Simulation summary

We ran DFT (PBEsol) on ordered CuIn0.5Ga0.5Se2 (I-4, No. 82) and found that its lowest Γ-point phonon frequency excluding acoustic modes (imaginary reported as negative) is 58.91 cm⁻¹.
We ran DFT (PBEsol) on CsNaPbF6 (P312) and found that its lowest Γ-point phonon frequency excluding acoustic modes (imaginary reported as negative) is 49.81 cm⁻¹, its one-third of the trace of the high-frequency dielectric tensor is 2.052, its directionally averaged long-wavelength refractive index is 1.433 and its ne − no is -0.006.